Computed values

Within r2SCAN, LaGaO3 (space group P4/mbm) is found to have an electron density-of-states effective mass of 0.61 m_0, an effective density of states at the conduction band edge at room temperature of 1.2e+19 per cm³, an E_CB2 − E_CB1 of 0.41 eV, an effective mass of holes of 1.1 m_0, a density of states effective mass of holes of 1.1 m_0 and a 300 K effective density of valence-band states N_V of 2.7e+19 per cm³.